Computed values

formula & system & method & remark & result \\
\hline
initially bare rutile-phase TiO2(110) with O replaced by Br (2 Br per O) at an areal density of 5.2 O nm⁻² & in-plane supercell area: 1.15 nm2 & r2SCAN+rVV10 & a rebuilt layer, which a real surface needn't reach; from a provisional projection; sensitive to the slab's thickness & pre-modification ⟨ICOHP(Ti–O)⟩ over unbroken backbonds of outward-displaced surface Ti coordinated by 3 added Br -3.47 eV; mean ICOHP per surviving Ti–O back bond on the modified surface (lifted surface Ti bonded to 3 of the added Br atoms) -6.65 eV \\
α-cristobalite SiO2(101) with 4.9 preadsorbed F and 2.5 subsequently adsorbed HF per square nanometer & in-plane supercell area: 1.63 nm2 & r2SCAN+rVV10 & a rebuilt layer, which a real surface needn't reach; from a provisional projection & pre-modification ⟨ICOHP(Si–O)⟩ over unbroken backbonds of outward-displaced surface Si coordinated by 1 added F -9.11 eV; mean ICOHP per surviving Si–O back bond on the modified surface (lifted surface Si bonded to 1 of the added F atoms) -9.19 eV \\
a rearranged form of hydroxylated hexagonal La2O3(0001), with OH, after adsorbing 5.0 HF per nm² & 1.20 nm² cell & r2SCAN+rVV10 & a rebuilt layer, which a real surface needn't reach; from a provisional projection & average La-O back-bond ICOHP before surface modification (bonds that stay intact, surface La that receives 1 added F) -3.18 eV; average La-O back-bond ICOHP after surface modification (unbroken bonds, surface La with 1 added F) -2.80 eV \\
rearranged model of OH-containing a-InGaZnO4 with HF adsorbed at an areal density of 5.2 nm⁻² & in-plane supercell area: 1.16 nm2 & r2SCAN+rVV10 & a rebuilt layer, which a real surface needn't reach; from a provisional projection; one patch of a glass that a learned potential made & average Zn-O back-bond ICOHP before surface modification (bonds that stay intact, surface Zn that receives 2 added F) -1.70 eV; average Zn-O back-bond ICOHP after surface modification (unbroken bonds, surface Zn with 2 added F) -1.60 eV \\
rearranged bare monoclinic HfO2(001) after adsorption of 2.8 HCl/nm² & in-plane supercell area: 1.05 nm2 & r2SCAN+rVV10 & from a provisional projection & average Hf-O back-bond ICOHP before surface modification (bonds that stay intact, surface Hf that receives 1 added Cl) -5.34 eV; average Hf-O back-bond ICOHP after surface modification (unbroken bonds, surface Hf with 1 added Cl) -4.82 eV \\